1. CdS (cadmium sulfide) (P63mc), constrained to the CdSe lattice: DFT (LDA) calculated minimum direct band gap 0.580 eV; vs experiment: unstrained CdS (hexagonal, P63mc): band gap 2.42 eV
2. Fe6PtCu (P4/mmm): DFT (r2SCAN) (remark: doubtful: it includes the strain energy of another functional's geometry) ΔEf 0.01 eV per atom
3. MnGeS2 (C2/m), -1.5% (001) biaxial strain, out-of-plane dimension fixed: LDA (VWN)+U magnetization M 0.00 μB/atom
4. Li2TaSbO6 (R3): DFT-PBEsol me* 0.70 mₑ
5. anti-Ruddlesden-Popper Ca4Sb2O, -3% (001) biaxial strain, out-of-plane dimension fixed: DFT-PBEsol ⟨dNN⟩ 2.625 Å, shortest Sb–neighbor distance in the first coordination shell 3.119 Å, distance from Sb to its farthest first-shell neighbor 3.217 Å
6. YCd4PO4 (P4/mmm): SevenNet-l3i5 (machine-learned potential) c44 20.34 GPa, Poisson's ratio (Hill) 0.356, polycrystalline longitudinal sound velocity 4.640 km/s, transverse elastic wave velocity in the polycrystal 2.193 km/s, Debye temperature derived from elastic moduli 286.1 K
7. ordered PbS0.2Te0.8 (I4/mmm), +2% (001) biaxial strain: DFT-PBEsol out-of-plane strain normal to (001) -0.227 %
8. demicheleite-(Br) (bismuth sulfobromide), -1% (010) biaxial strain: PBE+D3(BJ) calculated band gap 1.83 eV; vs experiment: unstrained BiSBr (SbSI type, Pnma): band gap 1.88 eV